Simulation summary

VW3B8 (space group P6/mmm) by MACE-MPA-0 (machine-learned potential) -> Debye temperature derived from elastic moduli 647.6 K
RaWF₆ (space group R-3m, #166) by r2SCAN+SOC (remark: doubtful: it relaxed to a cell whose proportions differ from the given one's by over 8%) -> enthalpy of formation -3.1 eV/atom
Pt5Se8Te2 (space group P3m1), neutral Se vacancy (site 8 of 8), 45-atom cell by HSE06+D3(BJ) -> N(E) within ~0.4 eV of E_F 0.207 states/eV per atom
ZrTeSe4 (space group C2/m) by rVV10 -> enthalpy of formation -0.6 eV/atom
LaZn₂GeC (space group Cmcm, #63) by GGA-PBEsol -> average volume per atom 17 Å³ per atom
CdZnHg₂STe₃ (space group Amm2, #38) by BEEF-vdW -> polycrystalline shear wave velocity 1.478 km/s, Debye temperature derived from elastic moduli 153.7 K
Mg₄YCu₂(10-11) slab (space group R-3m, #166), 8.1 Å thick film by LDA (remark: doubtful: it includes the strain energy of another functional's geometry) -> γ_surf 1.0 J/m²
RaBe₂P₂(1 0 0) slab (space group I4/mmm, #139), 5.6 Å thick film by HISS -> calculated minimum direct band gap 0.855 eV
TaMoS₄ (space group P1, #1) by HSEsol -> N(E) within ~0.4 eV of E_F 0.334 states/eV per atom
BaIr2In5 (space group Immm) by PET-MAD-S 1.6 (machine-learned potential) -> bulk modulus B 65 GPa
HfPtS₃Se (space group Pm, #6) by rVV10 (remark: without LO-TO splitting) -> highest optical phonon frequency at Γ 356 1/cm
Hg₂Zn₃Se₃Te₂(11-20) slab (space group R3m, #160), 8.5 Å thick film by HSE -> valence band maximum below the vacuum level 5.8 eV